DFT results

initially bare Cu(111), then modified (added H: 9.1 per nm²), recoil ejection of CuH from the surface, kick along the outward normal to the group CuH as a whole with ligands that it shared with its neighbours, which has 9 Cu-Cu, 1 Cu-H and 2 H-Cu bonds to the surface and whose Cu lies 0.93 Å below the highest atom, 0.66 nm² cell at 0 K, one trajectory after a recoil of 5.359 eV, the departing fragment being the kicked atoms with any ligands that hung on them, less any that have broken away by r²SCAN molecular dynamics => magnetic moment within the departing fragment's atomic spheres (at 13.99 fs) 0.00 μB, magnetic moment within the departing fragment's atomic spheres (at 27.11 fs) 0.00 μB, magnetic moment within the departing fragment's atomic spheres (at 40.23 fs) 0.00 μB, magnetic moment within the departing fragment's atomic spheres (at 55.63 fs) 0.00 μB, magnetic moment within the departing fragment's atomic spheres (at 75.43 fs) 0.00 μB, magnetic moment within the departing fragment's atomic spheres (at 99.63 fs) 0.00 μB